Y2Cu2O2SeS [P4mm] was studied in r²SCAN with spin–orbit coupling, where its undoped Seebeck coefficient (a, 900 K) equals -507 μV/K and its undoped Seebeck coefficient (c, 900 K) equals -881 μV/K.

AlSiSe [R-3m] was studied in r²SCAN with spin–orbit coupling, where its undoped Seebeck coefficient (900 K) equals 22 μV/K.

GaAlSbAs [R3m] was studied in HSE06 with spin–orbit coupling, where its undoped Seebeck coefficient (a, 300 K) equals -35 μV/K, its undoped Seebeck coefficient (a, 600 K) equals -43 μV/K, its undoped Seebeck coefficient (a, 900 K) equals -47 μV/K, its undoped Seebeck coefficient (c, 300 K) equals -127 μV/K, its undoped Seebeck coefficient (c, 600 K) equals -116 μV/K and its undoped Seebeck coefficient (c, 900 K) equals -98 μV/K.

Within r²SCAN with spin–orbit coupling, SrYAuSe3 [P21/m] (remark: The undoped crystal's own electrons and holes change the coefficient by 10 μV/K or more up to 10¹⁹ per cm³ at 600 K and up to 10¹⁹ at 900 K, and the second set's often at heavier doping and lower temperature too. Those values, of which some even have their sign reversed, hang on the gap, and on giving electrons and holes the same relaxation time. r2SCAN usually makes a gap too narrow. HSE06 gives these bands a gap of 0.91 eV) is found to have a undoped Seebeck coefficient (best conducting, 300 K) of 0 μV/K.

Within HSE06 with spin–orbit coupling, Ag2InGaO4 [P-3m1] is found to have a undoped Seebeck coefficient (900 K) of -587 μV/K.

Bi3In5S12 [C2/m] was studied in r²SCAN with spin–orbit coupling, where its undoped Seebeck coefficient (second, 900 K) equals -61 μV/K.

Sr5Sn3 [I4/mcm] was studied in r²SCAN with spin–orbit coupling (remark: The undoped crystal's own electrons and holes change the coefficient by 10 μV/K or more up to 10²¹ per cm³ at 300 K, up to 10²¹ at 600 K and up to 10²¹ at 900 K, and the second set's often at heavier doping and lower temperature too. Those values, of which some even have their sign reversed, hang on the overlap, and on giving electrons and holes the same relaxation time. r2SCAN can close a real gap. HSE06 gives these bands no gap), where its undoped Seebeck coefficient (c, 900 K) equals 6 μV/K.

Within HSE06 with spin–orbit coupling, AgAuCl4 (silver tetrachloroaurate) [C2/c] is found to have a undoped Seebeck coefficient (third, 900 K) of 310 μV/K.

WSeS [P-3m1] was studied in HSE06 with spin–orbit coupling, where its undoped Seebeck coefficient (a, 600 K) equals -116 μV/K and its undoped Seebeck coefficient (c, 600 K) equals -597 μV/K.

InTe2Se [P21/m] was studied in r²SCAN with spin–orbit coupling (remark: The undoped crystal's own electrons and holes change the coefficient by 10 μV/K or more up to 10²¹ per cm³ at 300 K, up to 10²¹ at 600 K and up to 10²¹ at 900 K, and the second set's often at heavier doping and lower temperature too. Those values, of which some even have their sign reversed, hang on the overlap, and on giving electrons and holes the same relaxation time. r2SCAN can close a real gap), where its undoped Seebeck coefficient (third, 300 K) equals -3 μV/K, its undoped Seebeck coefficient (third, 600 K) equals -18 μV/K and its undoped Seebeck coefficient (third, 900 K) equals -92 μV/K.

Within HSE06 with spin–orbit coupling, CuAs3O8 [C2/m] is found to have a undoped Seebeck coefficient (600 K) of -701 μV/K and a undoped Seebeck coefficient (900 K) of -497 μV/K.

Within r²SCAN with spin–orbit coupling, SrHg2Sn2 [C2/m] (remark: The undoped crystal's own electrons and holes change the coefficient by 10 μV/K or more up to 10²¹ per cm³ at 300 K, up to 10²¹ at 600 K and up to 10²¹ at 900 K, and the second set's often at heavier doping and lower temperature too. Those values, of which some even have their sign reversed, hang on the overlap, and on giving electrons and holes the same relaxation time. r2SCAN can close a real gap) is found to have a undoped Seebeck coefficient (best conducting, 300 K) of 0 μV/K, a undoped Seebeck coefficient (best conducting, 600 K) of 0 μV/K and a undoped Seebeck coefficient (best conducting, 900 K) of 1 μV/K.

Within HSE06 with spin–orbit coupling, BaAuSe3 [P21/m] is found to have a undoped Seebeck coefficient (best conducting, 300 K) of 0 μV/K.

SnGe4Te4Se [R3m] was studied in HSE06 with spin–orbit coupling, where its undoped Seebeck coefficient (c, 300 K) equals -511 μV/K, its undoped Seebeck coefficient (c, 600 K) equals -275 μV/K and its undoped Seebeck coefficient (c, 900 K) equals -168 μV/K.

tetradymite (Bi2Te2S) [R-3m] was studied in r²SCAN with spin–orbit coupling (remark: The undoped crystal's own electrons and holes change the coefficient by 10 μV/K or more up to 10¹⁸ per cm³ at 300 K, up to 10¹⁹ at 600 K and up to 10²⁰ at 900 K, and the second set's often at heavier doping and lower temperature too. Those values, of which some even have their sign reversed, hang on the gap, and on giving electrons and holes the same relaxation time. r2SCAN usually makes a gap too narrow. HSE06 gives these bands a gap of 0.18 eV), where its undoped Seebeck coefficient (600 K) equals -56 μV/K and its undoped Seebeck coefficient (900 K) equals -31 μV/K.

Within HSE06, TlSmSe2 [R-3m] is found to have a undoped Seebeck coefficient (a, 900 K) of -5 μV/K.

MgNb4O10 [P1] was studied in HSE06 with spin–orbit coupling, where its undoped Seebeck coefficient (third, 600 K) equals 64 μV/K.

Within HSE06 with spin–orbit coupling, MgTa2N4 [Cmcm] is found to have a undoped Seebeck coefficient (a, 600 K) of -258 μV/K.

anti-K2NiF4-type Sr4Sb2O was studied in HSE06 with spin–orbit coupling, where its undoped Seebeck coefficient (a, 600 K) equals -369 μV/K and its undoped Seebeck coefficient (c, 600 K) equals -134 μV/K.

Ti2CS MAX phase was studied in r²SCAN with spin–orbit coupling (remark: The undoped crystal's own electrons and holes change the coefficient by 10 μV/K or more up to 10²¹ per cm³ at 300 K, up to 10²¹ at 600 K and up to 10²¹ at 900 K, and the second set's often at heavier doping and lower temperature too. Those values hang on the overlap, and on giving electrons and holes the same relaxation time. r2SCAN can close a real gap), where its undoped Seebeck coefficient (300 K) equals -21 μV/K, its undoped Seebeck coefficient (600 K) equals -27 μV/K and its undoped Seebeck coefficient (900 K) equals -27 μV/K.

Within HSE06 with spin–orbit coupling, Sb4S3 [R-3m] is found to have a undoped Seebeck coefficient (c, 300 K) of 13 μV/K, a undoped Seebeck coefficient (c, 600 K) of -4 μV/K and a undoped Seebeck coefficient (c, 900 K) of -41 μV/K.

Bi2Se2S [R-3m] was studied in r²SCAN with spin–orbit coupling (remark: The undoped crystal's own electrons and holes change the coefficient by 10 μV/K or more up to 10¹⁸ per cm³ at 300 K, up to 10¹⁹ at 600 K and up to 10²⁰ at 900 K, and the second set's often at heavier doping and lower temperature too. Those values, of which some even have their sign reversed, hang on the gap, and on giving electrons and holes the same relaxation time. r2SCAN usually makes a gap too narrow. HSE06 gives these bands a gap of 0.13 eV), where its undoped Seebeck coefficient (a, 900 K) equals -51 μV/K.

BaCaMgBi2 [Cmc21] was studied in r²SCAN with spin–orbit coupling (remark: The undoped crystal's own electrons and holes change the coefficient by 10 μV/K or more up to 10¹⁸ per cm³ at 300 K, up to 10¹⁹ at 600 K and up to 10²⁰ at 900 K, and the second set's often at heavier doping and lower temperature too. Those values, of which some even have their sign reversed, hang on the gap, and on giving electrons and holes the same relaxation time. r2SCAN usually makes a gap too narrow. HSE06 gives these bands a gap of 0.11 eV), where its undoped Seebeck coefficient (300 K) equals 31 μV/K, its undoped Seebeck coefficient (600 K) equals 0 μV/K and its undoped Seebeck coefficient (900 K) equals -11 μV/K.

Within r²SCAN with spin–orbit coupling, Ca4TiN4 [P-1] is found to have a undoped Seebeck coefficient (best conducting, 900 K) of -813 μV/K, a undoped Seebeck coefficient (second, 900 K) of -890 μV/K and a undoped Seebeck coefficient (third, 900 K) of -764 μV/K.